tetragonal PtRu (space group P4/mmm, #123) | DFT (PBE) (remark: doubtful: it includes the strain energy of another functional's geometry) | energy of mixing from Pt and Ru in the Fm-3m structure: 22.97 meV/atom